Relaxed structures from a DFT study of Si on C's site near the interface of Al2O3 on 4H-SiC(0001)

They can include metastable forms and reference structures, such as a clean host or a free molecule. Learned potentials proposed many of the starting structures, and made any amorphous part.

A periodic cell (Al50C74H4O81Si76, charge +2), relaxed in r2SCAN:
285
Lattice="11.0974 0 0 -0.4268 11.0892 0 0.2194 0.2714 24.2736" pbc="T T T"
C 8.175 0.78 0.112
C 5.621 9.664 0.123
C 2.529 10.49 0.134
C 10.277 3.007 0.219
C 7.292 3.714 0.213
C 4.254 4.383 0.176
C 6.498 6.634 0.187
C 0.357 8.177 0.186
C 8.654 8.889 0.239
C 0.038 0.053 0.272
C 5.164 1.489 0.291
C 2.187 2.306 0.338
C 1.189 5.099 0.377
C 9.438 5.93 0.423
Si 6.511 0.265 0.794
Si 8.582 2.475 0.8
Si 4.875 6.021 0.817
Si 6.882 8.389 0.776
Si 0.857 9.854 0.848
Si 3.478 1.056 0.945
Si 0.438 1.796 0.88
Si 5.615 3.213 0.855
Si 7.73 5.398 0.906
Si 1.475 6.865 0.886
Si 3.988 9.349 0.878
Si 8.983 10.65 0.854
Si 2.609 4 1.015
Si 9.85 7.653 0.991
Si 10.629 4.636 1.065
C 6.457 0.273 2.712
C 8.578 2.493 2.728
C 5.583 3.238 2.748
C 4.72 6.197 2.696
C 6.89 8.417 2.693
C 3.876 9.185 2.738
C 0.905 9.894 2.739
C 9.01 10.641 2.746
C 3.455 1.022 2.791
C 0.476 1.772 2.769
C 2.597 3.987 2.846
C 7.711 5.445 2.784
C 1.723 6.926 2.759
C 9.86 7.675 2.835
C 10.688 4.7 2.887
Si 5.179 7.931 3.35
Si 1.741 0.526 3.408
Si 9.854 1.274 3.399
Si 6.882 1.996 3.38
Si 3.895 2.752 3.436
Si 6.016 4.952 3.41
Si 3.024 5.719 3.416
Si 8.138 7.178 3.413
Si 2.17 8.664 3.385
Si 10.286 9.413 3.41
Si 7.305 10.138 3.378
Si 4.336 10.894 3.412
Si 0.887 3.474 3.47
Si 8.973 4.199 3.451
Si 0.024 6.437 3.472
C 1.75 0.529 5.293
C 9.858 1.278 5.293
C 6.869 2.005 5.278
C 3.889 2.749 5.311
C 0.899 3.484 5.336
C 8.989 4.221 5.326
C 6.006 4.972 5.291
C 3.033 5.718 5.299
C 0.043 6.446 5.335
C 8.144 7.189 5.297
C 5.165 7.927 5.255
C 2.18 8.662 5.279
C 10.291 9.416 5.294
C 7.299 10.139 5.273
C 4.316 10.884 5.29
Si 6.45 0.28 5.924
Si 3.456 1.022 5.932
Si 0.47 1.757 5.943
Si 8.569 2.497 5.941
Si 5.599 3.243 5.931
Si 2.608 3.987 5.944
Si 7.718 5.467 5.939
Si 4.738 6.212 5.931
Si 1.754 6.944 5.946
Si 9.855 7.692 5.935
Si 6.866 8.422 5.926
Si 3.886 9.156 5.921
Si 0.902 9.894 5.93
Si 9.004 10.642 5.924
Si 10.707 4.717 5.958
C 6.442 0.279 7.805
C 3.462 1.028 7.809
C 0.478 1.76 7.82
C 8.568 2.502 7.823
C 5.607 3.254 7.81
C 2.614 3.988 7.821
C 10.713 4.72 7.831
C 7.73 5.475 7.811
C 4.744 6.213 7.814
C 1.757 6.938 7.825
C 9.861 7.694 7.806
C 6.866 8.423 7.81
C 3.885 9.161 7.813
C 0.908 9.889 7.811
C 9.003 10.645 7.805
Si 5.173 1.525 8.439
Si 4.324 4.484 8.449
Si 10.721 11.118 8.442
Si 8.136 0.773 8.456
Si 2.189 2.262 8.455
Si 10.281 2.987 8.451
Si 7.31 3.765 8.466
Si 1.328 5.213 8.465
Si 9.436 5.976 8.455
Si 6.455 6.698 8.469
Si 3.461 7.44 8.465
Si 0.472 8.166 8.459
Si 8.573 8.921 8.451
Si 5.589 9.647 8.473
Si 2.607 10.399 8.462
C 5.177 1.541 10.309
C 10.272 2.977 10.329
C 4.329 4.48 10.338
C 9.457 5.995 10.321
C 8.572 8.931 10.328
C 10.728 11.107 10.321
C 8.115 0.771 10.352
C 2.199 2.271 10.36
C 7.324 3.791 10.373
C 1.331 5.198 10.364
C 6.465 6.695 10.354
C 3.455 7.437 10.363
C 0.485 8.156 10.351
C 5.578 9.64 10.379
C 2.61 10.416 10.367
Si 0.477 1.751 10.915
Si 8.553 2.497 10.914
Si 5.626 3.26 10.928
Si 10.694 4.722 10.95
Si 9.001 10.65 10.926
Si 6.4 0.278 11.004
Si 3.488 1.06 10.976
Si 2.625 3.994 10.954
Si 7.79 5.534 11.049
Si 4.763 6.21 10.96
Si 1.752 6.91 10.977
Si 9.861 7.715 10.974
Si 6.875 8.414 11.015
Si 3.87 9.157 10.985
Si 0.907 9.876 10.964
H 0.516 1.697 12.389
O 10.599 4.687 12.533
H 4.729 6.183 12.451
O 6.163 0.306 12.631
O 8.429 2.457 12.571
O 5.623 3.203 12.597
O 2.776 4.013 12.63
O 1.847 6.868 12.641
O 9.764 7.901 12.626
O 6.921 8.286 12.614
O 3.72 9.259 12.648
O 0.892 9.687 12.611
O 9.103 10.747 12.56
O 3.628 1.159 12.655
O 8.019 5.7 12.679
Al 4.229 10.851 13.512
Al 4.036 2.933 13.566
Al 8.136 7.441 13.574
Al 9.365 4.141 13.665
Al 2.046 8.498 13.683
Al 10.195 9.457 13.696
Al 9.584 1.065 13.77
Al 6.918 2.403 13.778
Al 2.559 5.45 13.92
O 10.342 2.647 14.121
O 10.492 11.137 14.458
O 7.973 1.055 14.609
O 5.158 1.99 14.648
O 7.756 3.798 14.61
O 8.737 8.92 14.625
O 3.952 4.439 14.703
O 2.867 7.114 14.748
O 2.746 10.174 14.683
O 0.518 8.805 14.799
O 2.043 1.681 14.93
O 1.28 4.575 14.949
Al 1.104 11.056 14.93
Al 0.719 2.819 15.051
O 9.771 5.269 15.052
O 5.114 10.588 15.246
O 7.631 6.854 15.254
Al 7.947 5.172 15.739
Al 6.721 11.236 15.812
Al 0.156 5.529 15.954
Al 4.769 1.332 16.242
Al 8.173 8.416 16.226
Al 3.826 9.639 16.162
Al 4.459 4.407 16.383
Al 2.869 7.18 16.508
O 10.938 2.385 16.61
Al 0.408 8.657 16.608
O 6.238 4.42 16.75
O 0.988 6.92 16.662
O 0.63 10.665 16.692
O 4.563 8.012 16.785
O 6.415 1.415 16.919
O 7.431 10.06 16.894
O 2.349 8.897 16.993
O 4.043 2.778 17.06
O 9.738 8.498 17.177
O 3.532 11.104 17.25
O 8.89 5.101 17.332
O 3.266 5.538 17.262
Al 0.234 0.958 17.543
O 0.353 4.688 17.577
Al 6.855 2.993 17.684
Al 10.027 3.585 17.71
O 7.312 7.499 17.731
O 8.531 2.634 18.054
Al 1.897 10.44 18.071
Al 5.623 7.81 18.197
O 1.813 1.172 18.401
Al 1.882 5.102 18.352
Al 8.677 6.534 18.359
Al 3.288 2.158 18.512
O 9.692 11.217 18.574
O 0.624 9.096 18.69
Al 7.147 10.335 18.67
O 5.543 9.552 18.796
Al 9.898 9.151 18.974
O 10.615 2.638 19.204
O 2.396 3.566 19.193
O 4.673 1.375 19.4
Al 9.15 1.492 19.381
O 6.222 3.527 19.359
O 9.871 7.286 19.445
O 5.367 6.501 19.514
Al 4.36 10.685 19.466
O 7.393 0.829 19.552
O 8.193 9.32 19.623
O 1.556 6.239 19.703
O 2.65 10.403 19.722
O 8.147 5.571 19.769
Al 1.538 8.035 19.793
Al 6.481 5.18 19.935
Al 1.02 2.79 20.045
O 3.322 8.116 20.047
Al 5.945 2.125 20.441
Al 9.422 6.276 20.919
O 1.488 1.371 21.046
Al 4.315 7.047 20.977
O 10.221 9.72 20.985
O 9.615 1.209 21.205
O 0.674 4.066 21.213
O 4.603 10.402 21.262
O 1.348 8.811 21.419
Al 8.514 9.193 21.406
Al 2.966 9.524 21.386
Al 11.131 0.301 21.484
Al 1.455 5.692 21.463
O 4.423 2.609 21.589
O 3.381 5.547 21.627
O 8.297 7.402 21.724
O 7.186 2.345 21.807
O 6.441 5.15 21.785
O 10.99 6.753 21.767
O 5.748 7.924 21.772
O 9.227 4.651 22.013
O 7.29 10.378 21.965
Al 2.986 1.48 22.059
Al 8.253 0.956 22.362
Al 5.732 9.651 22.386
Al 7.636 3.958 22.512
Al 6.86 6.8 22.507
O 3.506 8.163 22.542
Al -0.036 8.478 22.484
Al 3.943 4.098 22.574
Al 10.793 4.092 22.712
O 2.749 10.976 22.925
O 0.388 0.334 23.139
O 9.354 9.143 23.119
O 2.607 2.825 23.165
O 1.173 5.16 23.244
H 5.37 1.773 23.471
H 9.712 6.233 23.609
Si 3.541 7.774 24.107

A periodic cell (Al50C74H4O81Si76, charge +3, net moment 1 μB), relaxed in r2SCAN:
285
Lattice="11.0974 0 0 -0.4268 11.0892 0 0.2194 0.2714 24.2736" pbc="T T T"
C 8.171 0.776 0.11
C 5.608 9.644 0.12
C 2.528 10.489 0.131
C 10.282 3.016 0.219
C 7.294 3.712 0.211
C 4.262 4.376 0.173
C 6.505 6.63 0.185
C 0.36 8.187 0.183
C 8.654 8.891 0.236
C 0.034 0.058 0.273
C 5.163 1.484 0.29
C 2.188 2.31 0.336
C 1.211 5.117 0.37
C 9.443 5.933 0.42
Si 6.505 0.264 0.791
Si 8.583 2.477 0.795
Si 5.616 3.211 0.849
Si 4.878 6.019 0.807
Si 6.881 8.383 0.773
Si 0.85 9.867 0.849
Si 8.98 10.654 0.85
Si 3.477 1.065 0.946
Si 0.437 1.8 0.876
Si 7.732 5.397 0.899
Si 1.456 6.887 0.902
Si 3.971 9.384 0.887
Si 2.616 4.003 1.01
Si 9.845 7.655 0.987
Si 10.636 4.646 1.06
C 6.456 0.271 2.711
C 8.58 2.493 2.726
C 5.586 3.237 2.746
C 4.723 6.196 2.692
C 6.89 8.416 2.691
C 3.873 9.185 2.737
C 0.904 9.898 2.74
C 9.009 10.642 2.745
C 3.455 1.024 2.792
C 0.476 1.774 2.767
C 2.599 3.99 2.843
C 7.714 5.444 2.782
C 1.724 6.932 2.762
C 9.861 7.677 2.833
C 10.693 4.704 2.884
Si 5.179 7.929 3.341
Si 1.74 0.53 3.405
Si 9.855 1.275 3.393
Si 6.882 1.997 3.374
Si 3.897 2.755 3.432
Si 8.974 4.2 3.444
Si 6.016 4.954 3.402
Si 3.028 5.719 3.41
Si 8.138 7.178 3.407
Si 2.166 8.671 3.386
Si 10.285 9.417 3.406
Si 7.306 10.138 3.373
Si 4.335 10.899 3.41
Si 0.89 3.476 3.465
Si 0.021 6.438 3.471
C 5.164 7.928 5.25
C 1.75 0.532 5.293
C 9.859 1.28 5.291
C 6.87 2.006 5.276
C 3.889 2.751 5.309
C 0.899 3.486 5.334
C 8.991 4.222 5.322
C 6.007 4.973 5.287
C 3.033 5.72 5.295
C 0.044 6.448 5.335
C 8.144 7.19 5.293
C 2.179 8.664 5.279
C 10.291 9.418 5.292
C 7.3 10.14 5.271
C 4.316 10.884 5.289
Si 6.451 0.281 5.917
Si 3.457 1.025 5.927
Si 0.47 1.76 5.939
Si 8.569 2.498 5.935
Si 5.6 3.244 5.925
Si 2.609 3.989 5.939
Si 7.717 5.468 5.93
Si 4.738 6.212 5.923
Si 1.755 6.946 5.941
Si 9.854 7.694 5.928
Si 6.866 8.424 5.916
Si 3.887 9.157 5.915
Si 0.901 9.897 5.926
Si 9.004 10.644 5.918
Si 10.707 4.718 5.952
C 6.443 0.279 7.802
C 3.463 1.028 7.807
C 0.48 1.761 7.819
C 8.569 2.503 7.821
C 5.608 3.254 7.808
C 2.614 3.989 7.82
C 10.714 4.721 7.83
C 7.73 5.475 7.807
C 4.745 6.212 7.81
C 1.758 6.938 7.823
C 9.861 7.696 7.803
C 6.867 8.423 7.805
C 3.885 9.159 7.81
C 0.909 9.89 7.81
C 9.005 10.646 7.803
Si 5.172 1.527 8.437
Si 10.279 2.989 8.45
Si 4.322 4.486 8.448
Si 8.571 8.925 8.448
Si 10.721 11.122 8.442
Si 8.135 0.777 8.454
Si 2.19 2.264 8.455
Si 7.307 3.767 8.465
Si 1.327 5.214 8.465
Si 9.433 5.98 8.452
Si 6.451 6.701 8.464
Si 3.46 7.441 8.463
Si 0.471 8.169 8.457
Si 5.587 9.65 8.468
Si 2.607 10.402 8.461
C 8.118 0.77 10.349
C 5.18 1.538 10.307
C 10.275 2.974 10.329
C 4.329 4.477 10.337
C 9.456 5.997 10.317
C 6.465 6.695 10.346
C 0.488 8.154 10.348
C 8.574 8.932 10.325
C 10.734 11.107 10.321
C 2.204 2.268 10.359
C 7.323 3.792 10.372
C 1.332 5.195 10.364
C 3.458 7.433 10.361
C 5.58 9.638 10.372
C 2.614 10.413 10.364
Si 0.486 1.747 10.921
Si 8.558 2.494 10.922
Si 5.63 3.254 10.94
Si 9.011 10.648 10.934
Si 6.409 0.271 11.009
Si 3.495 1.052 10.983
Si 2.63 3.988 10.963
Si 10.699 4.715 10.953
Si 4.768 6.202 10.966
Si 1.758 6.904 10.985
Si 9.87 7.71 10.982
Si 6.885 8.409 11.019
Si 3.878 9.149 10.992
Si 0.915 9.868 10.971
Si 7.795 5.53 11.056
H 0.527 1.696 12.393
O 10.584 4.691 12.532
H 4.74 6.18 12.455
O 6.167 0.296 12.629
O 8.428 2.458 12.572
O 5.62 3.196 12.603
O 2.777 4.008 12.634
O 1.85 6.864 12.642
O 9.767 7.899 12.626
O 6.921 8.288 12.614
O 3.731 9.254 12.647
O 0.899 9.676 12.612
O 9.106 10.747 12.563
O 3.633 1.149 12.655
O 8.01 5.712 12.677
Al 4.238 10.842 13.524
Al 4.025 2.918 13.584
Al 8.135 7.444 13.584
Al 9.373 4.131 13.683
Al 2.044 8.491 13.699
Al 10.208 9.449 13.712
Al 9.594 1.056 13.783
Al 6.921 2.402 13.79
Al 2.566 5.445 13.935
O 10.355 2.641 14.116
O 10.513 11.133 14.45
O 7.979 1.052 14.609
O 5.162 1.975 14.648
O 7.762 3.798 14.61
O 8.739 8.921 14.625
O 3.956 4.432 14.708
O 2.748 10.171 14.68
O 2.872 7.11 14.75
O 0.517 8.783 14.801
O 2.064 1.7 14.913
O 1.28 4.578 14.949
Al 1.123 11.076 14.938
Al 0.728 2.825 15.056
O 9.776 5.268 15.054
O 5.126 10.569 15.237
O 7.635 6.853 15.255
Al 7.944 5.171 15.748
Al 6.725 11.229 15.811
Al 0.158 5.532 15.962
Al 8.178 8.416 16.231
Al 3.837 9.634 16.163
Al 4.775 1.336 16.253
Al 4.468 4.41 16.39
Al 2.877 7.179 16.513
O 10.946 2.381 16.606
Al 0.416 8.654 16.616
O 6.25 4.418 16.746
O 0.998 6.916 16.673
O 0.641 10.673 16.687
O 4.569 8.007 16.783
O 6.424 1.412 16.916
O 7.437 10.057 16.895
O 2.357 8.898 16.99
O 4.051 2.782 17.065
O 9.745 8.496 17.175
O 3.542 11.102 17.241
O 8.899 5.1 17.332
O 3.273 5.537 17.264
Al 0.243 0.963 17.555
O 0.359 4.683 17.577
Al 6.865 2.989 17.685
Al 10.034 3.582 17.71
O 7.321 7.497 17.729
O 8.54 2.629 18.053
Al 1.906 10.442 18.066
Al 5.633 7.807 18.192
O 1.827 1.173 18.4
Al 1.887 5.103 18.352
Al 8.688 6.535 18.359
Al 3.295 2.165 18.52
O 9.701 11.21 18.577
O 0.628 9.098 18.683
Al 7.15 10.333 18.67
O 5.547 9.549 18.794
Al 9.902 9.155 18.972
O 10.628 2.625 19.198
O 2.4 3.57 19.199
O 4.679 1.374 19.398
Al 9.155 1.486 19.381
O 6.229 3.524 19.356
O 9.878 7.29 19.446
O 5.374 6.495 19.505
Al 4.367 10.684 19.464
O 7.396 0.828 19.552
O 8.196 9.321 19.622
O 1.559 6.24 19.701
O 2.657 10.398 19.715
O 8.156 5.57 19.768
Al 1.539 8.036 19.788
Al 6.491 5.176 19.93
Al 1.024 2.794 20.05
O 3.324 8.111 20.053
Al 5.95 2.123 20.439
Al 9.424 6.279 20.918
O 1.492 1.371 21.047
Al 4.324 7.032 20.958
O 10.224 9.718 20.99
O 9.616 1.207 21.205
O 0.675 4.07 21.215
O 4.603 10.401 21.26
O 1.351 8.813 21.416
Al 8.514 9.193 21.403
Al 2.968 9.523 21.376
Al 11.134 0.302 21.484
Al 1.455 5.697 21.459
O 4.426 2.61 21.586
O 3.384 5.553 21.63
O 8.294 7.403 21.721
O 7.188 2.343 21.807
O 6.441 5.147 21.78
O 10.99 6.756 21.768
O 5.736 7.914 21.774
O 9.227 4.654 22.015
O 7.288 10.373 21.968
Al 2.99 1.483 22.058
Al 8.252 0.953 22.357
Al 5.728 9.644 22.379
Al 7.638 3.956 22.509
Al 6.86 6.796 22.503
Al -0.039 8.485 22.473
Al 3.95 4.099 22.569
O 3.499 8.185 22.56
Al 10.793 4.098 22.71
O 2.758 10.983 22.931
O 0.392 0.327 23.139
O 9.353 9.142 23.119
O 2.61 2.828 23.163
O 1.179 5.17 23.244
H 5.368 1.77 23.47
H 9.715 6.239 23.605
Si 3.552 7.768 24.105

A periodic cell (Al50C74H4O81Si76, charge +3, net moment 1 μB), relaxed in r2SCAN:
285
Lattice="11.0974 0 0 -0.4268 11.0892 0 0.2194 0.2714 24.2736" pbc="T T T"
C 8.203 0.78 0.118
C 10.336 3.055 0.201
C 7.328 3.699 0.225
C 4.32 4.277 0.172
C 0.4 8.219 0.194
C 8.661 8.876 0.238
C 5.652 9.64 0.195
C 2.554 10.497 0.226
C 0.051 0.044 0.259
C 5.198 1.44 0.309
C 2.208 2.313 0.344
C 1.33 5.207 0.328
C 6.552 6.588 0.262
C 9.489 5.941 0.432
Si 6.538 0.257 0.828
Si 0.462 1.799 0.843
Si 8.625 2.486 0.796
Si 4.882 5.917 0.823
Si 6.909 8.355 0.817
Si 3.933 9.323 0.834
Si 9.003 10.649 0.845
Si 5.647 3.162 0.858
Si 7.78 5.379 0.93
Si 1.413 6.935 0.933
Si 0.869 9.893 0.89
Si 3.49 1.063 0.956
Si 2.66 3.996 0.99
Si 9.87 7.67 0.999
Si 10.702 4.683 1.056
C 6.485 0.258 2.73
C 0.494 1.757 2.747
C 8.613 2.481 2.726
C 4.749 6.155 2.705
C 1.764 6.935 2.745
C 6.909 8.395 2.716
C 3.886 9.149 2.713
C 9.025 10.623 2.743
C 3.477 1.015 2.801
C 5.618 3.213 2.755
C 2.623 3.977 2.829
C 7.75 5.422 2.803
C 9.879 7.671 2.844
C 0.917 9.893 2.767
C 10.731 4.699 2.877
Si 5.189 7.901 3.335
Si 1.761 0.525 3.409
Si 9.878 1.259 3.389
Si 6.91 1.984 3.382
Si 3.925 2.74 3.432
Si 9.008 4.185 3.447
Si 6.043 4.932 3.409
Si 3.056 5.698 3.406
Si 8.159 7.16 3.421
Si 2.19 8.671 3.394
Si 10.301 9.409 3.42
Si 7.325 10.121 3.384
Si 4.351 10.871 3.393
Si 0.918 3.459 3.453
Si 0.037 6.433 3.472
C 5.177 7.91 5.246
C 1.765 0.522 5.295
C 9.878 1.264 5.288
C 6.892 1.993 5.28
C 3.908 2.74 5.309
C 0.919 3.47 5.324
C 9.017 4.208 5.323
C 6.029 4.957 5.293
C 3.047 5.706 5.291
C 0.066 6.438 5.332
C 8.163 7.174 5.302
C 2.195 8.652 5.282
C 10.305 9.405 5.3
C 7.317 10.124 5.276
C 4.331 10.865 5.278
Si 6.465 0.267 5.912
Si 3.474 1.011 5.921
Si 0.485 1.748 5.938
Si 8.589 2.485 5.935
Si 5.619 3.231 5.926
Si 2.626 3.974 5.936
Si 10.729 4.702 5.949
Si 7.737 5.45 5.933
Si 4.755 6.196 5.92
Si 1.774 6.933 5.941
Si 9.87 7.681 5.932
Si 6.88 8.406 5.915
Si 3.904 9.143 5.913
Si 0.915 9.887 5.927
Si 9.018 10.632 5.921
C 6.453 0.267 7.795
C 3.474 1.016 7.802
C 0.49 1.75 7.818
C 8.582 2.492 7.818
C 5.62 3.241 7.808
C 2.626 3.976 7.816
C 10.728 4.71 7.826
C 7.744 5.459 7.808
C 4.756 6.197 7.807
C 1.77 6.925 7.821
C 9.874 7.682 7.803
C 6.877 8.408 7.801
C 3.897 9.146 7.806
C 0.919 9.878 7.809
C 9.016 10.634 7.802
Si 8.144 0.765 8.446
Si 5.182 1.515 8.432
Si 10.29 2.978 8.448
Si 4.333 4.472 8.447
Si 8.581 8.912 8.443
Si 10.73 11.111 8.441
Si 2.2 2.252 8.452
Si 7.317 3.753 8.466
Si 1.339 5.202 8.463
Si 9.445 5.966 8.451
Si 6.462 6.686 8.46
Si 3.472 7.427 8.459
Si 0.482 8.156 8.456
Si 5.598 9.638 8.46
Si 2.618 10.39 8.455
C 8.123 0.762 10.335
C 5.184 1.529 10.299
C 10.28 2.966 10.327
C 4.333 4.466 10.336
C 9.462 5.986 10.316
C 6.471 6.681 10.342
C 0.492 8.142 10.345
C 8.578 8.92 10.317
C 10.737 11.097 10.32
C 2.209 2.259 10.357
C 7.326 3.78 10.373
C 1.338 5.185 10.361
C 3.464 7.419 10.354
C 5.588 9.63 10.358
C 2.618 10.402 10.356
Si 0.49 1.738 10.918
Si 8.562 2.482 10.915
Si 5.629 3.243 10.941
Si 9.008 10.637 10.923
Si 6.415 0.264 10.993
Si 3.5 1.04 10.975
Si 2.634 3.979 10.963
Si 10.706 4.706 10.953
Si 4.773 6.191 10.963
Si 1.763 6.895 10.981
Si 9.871 7.701 10.978
Si 6.885 8.399 11.006
Si 3.886 9.136 10.976
Si 0.918 9.858 10.963
Si 7.8 5.517 11.051
H 0.522 1.694 12.391
O 10.592 4.686 12.532
H 4.744 6.169 12.452
O 9.074 10.738 12.55
O 6.175 0.302 12.611
O 3.636 1.133 12.646
O 8.427 2.438 12.566
O 5.604 3.187 12.605
O 2.77 4.007 12.637
O 1.84 6.855 12.639
O 9.751 7.894 12.622
O 6.909 8.271 12.6
O 3.752 9.235 12.621
O 0.891 9.664 12.602
O 8.02 5.692 12.676
Al 4.248 10.807 13.483
Al 3.993 2.902 13.592
Al 8.122 7.44 13.572
Al 9.36 4.151 13.675
Al 1.993 8.485 13.699
Al 10.177 9.448 13.707
Al 9.57 1.071 13.753
Al 6.909 2.4 13.78
Al 2.551 5.448 13.936
O 10.332 2.653 14.121
O 10.51 11.151 14.388
O 7.963 1.054 14.604
O 7.747 3.798 14.603
O 8.696 8.932 14.613
O 2.703 10.161 14.608
O 5.152 1.979 14.654
O 3.929 4.424 14.732
O 2.865 7.114 14.743
O 0.455 8.739 14.788
O 2.064 1.757 14.856
Al 1.119 11.132 14.864
Al 0.708 2.857 15.046
O 1.261 4.601 14.965
O 9.76 5.28 15.055
O 5.144 10.476 15.136
O 7.603 6.848 15.24
Al 7.928 5.171 15.737
Al 6.678 11.2 15.761
Al 0.135 5.542 15.983
Al 3.818 9.642 16.073
Al 8.127 8.405 16.21
Al 4.744 1.415 16.261
Al 4.443 4.439 16.416
Al 2.842 7.197 16.5
O 10.949 2.437 16.618
Al 0.36 8.644 16.61
O 0.591 10.738 16.599
O 0.986 6.92 16.677
O 6.234 4.425 16.754
O 4.53 8.031 16.819
O 6.404 1.395 16.906
O 2.315 8.923 16.894
O 7.361 10.04 16.884
O 3.477 11.153 17.041
O 4.06 2.82 17.141
O 9.677 8.462 17.149
O 8.878 5.1 17.323
O 3.263 5.575 17.294
Al 0.223 0.996 17.547
O 0.333 4.741 17.642
Al 6.848 2.982 17.671
Al 10.024 3.611 17.738
O 7.275 7.467 17.722
Al 1.909 10.518 17.845
O 8.523 2.652 18.075
Al 5.624 7.828 18.193
O 1.831 1.175 18.365
Al 1.86 5.21 18.406
Al 8.644 6.519 18.353
O 9.658 11.256 18.546
Al 3.271 2.177 18.577
O 0.533 9.113 18.57
Al 7.092 10.382 18.644
Al 9.851 9.136 18.944
O 5.526 9.534 18.863
O 10.62 2.654 19.226
O 2.373 3.612 19.224
Al 9.149 1.509 19.388
O 6.161 3.488 19.35
O 2.615 10.125 19.401
O 4.598 1.221 19.465
O 9.766 7.316 19.461
O 7.354 0.864 19.565
O 5.391 6.515 19.573
O 8.14 9.368 19.584
Al 4.273 10.509 19.612
O 1.671 6.472 19.712
Al 1.733 8.436 19.719
O 8.135 5.524 19.766
Al 6.481 5.128 19.945
Al 0.995 2.885 20.105
Al 5.958 2.047 20.409
O 3.422 8.191 20.382
Al 9.337 6.346 20.934
Al 4.246 6.819 20.928
O 10.137 9.73 20.956
O 1.488 1.404 21.052
O 9.627 1.216 21.206
O 0.627 4.223 21.189
Al 11.146 0.285 21.45
O 1.277 9.114 21.368
Al 8.457 9.215 21.361
O 4.499 10.288 21.409
Al 1.431 5.868 21.453
O 4.449 2.517 21.602
O 3.394 5.399 21.578
O 8.022 7.455 21.62
O 7.205 2.357 21.799
O 6.398 5.139 21.799
O 10.923 6.873 21.773
Al 2.929 9.349 21.827
O 7.251 10.413 21.948
O 9.19 4.748 22.049
Al 2.991 1.437 22.076
O 5.302 7.8 22.339
Al 8.282 0.99 22.375
Al 7.631 3.961 22.529
Al -0.066 8.598 22.46
Al 5.748 9.761 22.523
Al 3.97 4.009 22.578
Al 6.782 6.747 22.61
Al 10.788 4.218 22.714
O 2.844 7.758 22.766
O 2.73 10.926 22.979
O 2.608 2.802 23.15
O 9.288 9.045 23.097
O -0.075 11.211 23.114
O 1.198 5.265 23.229
H 5.41 1.734 23.488
H 9.74 6.273 23.619
Si 4.058 7.706 23.819
